DFT results

lone Ga atom on a substrate-free pristine 1T-PtS2 single layer
functional: rev-vdW-DF2 on r2SCAN+rVV10 geometries
remark: not checked against measurements
barrier to pass through the sheet from its deepest site: 3.53 eV

MoO2(NH)Br* → MoO2(NH)* + Br* on the Mo/N-terminated β-Mo2N(001) surface
functional: optB88-vdW//rev-vdW-DF2
remark: this method puts whole depositions too far uphill; the program warned about an electronic state
reaction energy (each species adsorbed separately): -0.06 eV

metallic rhodium in Fm-3m, cubic, off-center H on the Rh site
functional: r2SCAN + defect scattering theory
residual resistivity in the dilute limit: 3.35 μΩ cm per at.%

formation of the SiH3⁺/Rh(CO)3⁻ ion pair in electron collisions with free Rh(SiH3)(CO)3 molecules
functional: r2SCAN-D4//ωB97X-D3(BJ)
remark: not checked against measurements
thermochemical threshold energy at 0 K: 8.52 eV

InP in F-43m, in shear on (110) along [1-10], other stresses relaxed
functional: r²SCAN
lowest phonon frequency (over a small supercell's wavevectors without the translations, negative if imaginary, at 42% shear strain): 0.70 THz

amorphous HfO2 with 6.7 OH/nm², reaction C5H13O2Si* + H2O → C5H14O3Si + H* at a full inhibitor layer of trimethoxy(propyl)silane (bound by Si(nPr)(OMe)3 + H* → SiC5H13O2* + CH4O; 2.5 per nm²), 1.19 nm² cell, gas at 10 Pa
functional: transition-state theory on r2SCAN+rVV10
remark: this method missed its lab check on layers' densities and losses; a higher saddle may lie on the way; one patch of a glass that a learned potential made; the loss may only thin the layer; with estimated vibrations
log10 of the net rate per site in s⁻¹, ignoring competing reactions (150 °C): -8.3
log10 of the net rate per site in s⁻¹, ignoring competing reactions (250 °C): -6.6
log10 of the net rate per site in s⁻¹, ignoring competing reactions (350 °C): -5.5
log10 of the net rate per site in s⁻¹, ignoring competing reactions (450 °C): -4.7

regular Si-O bond near the interface of SiO2 on Si0.75Ge0.25(001) strained to Si, 0.8 Å into the amorphous SiO2 from interface 1, total charge 0, reaction: Si-O + H2 → Si-H + H-O
functional: RPBE + transition-state theory with a kT/h prefactor
remark: one path at one site in one model; not checked against measurements
log10 of the zero-point-corrected forward rate per second (at 125 °C): -27.1
log10 of the zero-point-corrected forward rate per second (at 400 °C): -10.5
log10 of the zero-point-corrected reverse rate per second (at 125 °C): 6.3
log10 of the zero-point-corrected reverse rate per second (at 400 °C): 9.2

gas-phase dissociation Nb(NtBu)F2 → NbF2 + NtBu
functional: ωB97M-V//ωB97X-D3(BJ)
remark: not checked against measurements
bond dissociation energy at 0 K: 5.08 eV

adsorbed CO on Al/Sc-terminated Al3Sc(111)
functional: rev-vdW-DF2
remark: this method missed its lab check on binding energies; some starts fell apart, so it may be short-lived
harmonic free energy of adsorption at 10 Pa (200 °C): -0.06 eV
harmonic free energy of adsorption at 10 Pa (300 °C): 0.16 eV
harmonic free energy of adsorption at 10 Pa (400 °C): 0.38 eV

polar orthorhombic (Pca21) Hf0.5Zr0.5O2 with Lu on 6.25% of the cation sites and Ta on 6.25% of the cation sites, stress-free, one quasi-random Hf14Zr14Lu2Ta2O64 cell
functional: LDA
remark: not checked against measurements
lattice constant a: 5.197 Å
lattice constant b: 4.998 Å
lattice constant c: 5.017 Å

initially bare amorphous InGaZnO4 surface after substitution of 2 Br for each of 6.0 O atoms per nm², removal of one surface atom as ZnBr2(g), 1.16 nm² cell
functional: r2SCAN+rVV10
remark: not checked against measurements; a rebuilt layer, which a real surface needn't reach; an upper bound; one patch of a glass that a learned potential made
removal energy (at the easiest site found, with any ligands taken from the surface): 2.92 eV

amorphous phase of In-Ga-Zn-O with 1:3:2 cation stoichiometry, Ga atom (neighbours O at 1.81, 1.84, 1.87 and 1.91 Å; nearest metal Ga at 2.77 Å; 3.61 Å from the defect) at an O vacancy (charge +1; the missing O was bonded to 3 Ga; nearest metals Ga at 1.9 Å, Ga at 1.9 Å, Ga at 2.1 Å, Ga at 3.5 Å and Ga at 3.6 Å)
functional: LAK on r2SCAN geometries
remark: not checked against measurements; a learned potential made the glass; the isotropic part lacks core polarization; this form is never the stable one in HSE06
isotropic ⁶⁹Ga hyperfine coupling: 103 MHz
principal ⁶⁹Ga hyperfine value (smallest in size): 98.0 MHz
principal ⁶⁹Ga hyperfine value (middle in size): 99.0 MHz
principal ⁶⁹Ga hyperfine value (largest in size): 113 MHz

the second intermediate in the aqueous cleavage of the B-N bond of B(OH)2-NHB(NH2)2 (a cluster model of boron nitride) by acid hydrolysis with H3O⁺, 3 further explicit waters, etchant at 1 mol/L, associative path; at this point: adduct
functional: B3LYP-D4/C-PCM
B-N distance (bond to the leaving group): 1.692 Å

polar orthorhombic (Pca21) HfO2 with Al on 6.25% of the cation sites and Nb on 6.25% of the cation sites, (001) film at 0% biaxial strain, one quasi-random Hf28Al2Nb2O64 cell
functional: GGA-PBEsol
remark: not checked against measurements
lattice constant a: 5.230 Å
lattice constant b: 4.980 Å
lattice constant c: 5.020 Å

gaseous CF3Br, name: bromotrifluoromethane
functional: binary-encounter-Bethe (BEB) theory on Hartree-Fock orbitals with an ωB97M-V threshold
remark: not checked against measurements
total electron-impact ionization cross section at 12 eV: 0.0620 Å²
total electron-impact ionization cross section at 15 eV: 0.740 Å²
total electron-impact ionization cross section at 20 eV: 1.90 Å²
total electron-impact ionization cross section at 30 eV: 4.15 Å²
total electron-impact ionization cross section at 50 eV: 6.53 Å²
total electron-impact ionization cross section at 70 eV: 7.39 Å²

amorphous In-Ga-Zn oxide (In:Ga:Zn = 2:1:2), O atom (bonded to 2 In and 1 Ga at 1.88 to 2.15 Å), defect-free, quenched sample 1
functional: HSE06 on r2SCAN geometries
remark: such values missed their lab check; a learned potential made the glass
quadrupole coupling C_Q of ¹⁷O: 4.27 MHz